monoclinic TaMg2Ag3O6 in #12 was studied in r2SCAN meta-GGA, where its theoretical density equals 6.99 g/cm^3, its energy above the convex hull of competing phases equals -27 meV/atom and its cohesive energy of the solid equals 5.10 eV atom⁻¹.
Within r2SCAN+D4, triclinic WS3Cl in #2 is found to have a theoretical density of 5.01 g/cm^3 and an energy above the convex hull of competing phases of 165 meV/atom.
ZrCuAl3 in P4/mmm was studied in r2SCAN meta-GGA, where its theoretical density equals 4.80 g/cm^3, its energy above the convex hull of competing phases equals 59 meV/atom, its cohesive energy of the solid equals 4.50 eV atom⁻¹ and its DOS(E_F) equals 0.27 per eV per atom.
Within r2SCAN meta-GGA, trigonal Al2EuGe2 in #164 is found to have a theoretical density of 5.27 g/cm^3, a cohesive energy of the solid of 3.94 eV atom⁻¹ and a DOS(E_F) of 0.27 per eV per atom.